Computed values

Within DD-RSH-CAM, a La_Hf center in tetragonal HfO2 (remark: this charge state isn't settled) is found to have a distance from the La atom to its nearest neighbour, O (charge +1) of 2.31 Å, a displacement of the La atom from the lattice site (charge +1) of 0.04 Å, a distance from the La atom to its nearest neighbour, O (charge -1) of 2.34 Å, a displacement of the La atom from the lattice site (charge -1) of 0.02 Å, a distance from the La atom to its nearest neighbour, O (charge -2) of 2.35 Å and a displacement of the La atom from the lattice site (charge -2) of 0.07 Å.